DFT results

BaTeF6 (Fdd2) / r2SCAN / optical permittivity ε_opt 2.44 / ionic dielectric constant 5.42 / refractive index 1.56 / n_max − n_min 0.024 / sub-gap reflectivity R 0.048 / αel 9.99 Å³ per formula unit